Cu3Mg5TaN6 in C2, #5 | DFT (r2SCAN) | crystal density: 4.07 g cm⁻³ | decomposition energy (negative if stable): 229 meV atom⁻¹ | cohesive energy (E_coh): 4.40 eV/atom
Ti(NO3)4 in P21/c, #14 | r2SCAN+rVV10 | E_form: -0.81 eV/atom
Ca3AgO in Pm-3m, #221 | DFT (r2SCAN) | crystal density: 3.65 g cm⁻³ | decomposition energy (negative if stable): 74 meV atom⁻¹ | cohesive energy (E_coh): 3.74 eV/atom | density of states at the Fermi level: 0.40 per eV per atom
MgNi7Hf4O16 in R-3m, #166 | hybrid DFT (HSE06) (remark: the magnetic order is undecided) | maximum magnetic moment on an individual atom: 1.72 Bohr magnetons | μ_0M_s: 0.52 T | ferromagnetic stabilization energy relative to the lowest competing magnetic order: 0.0 meV per magnetic atom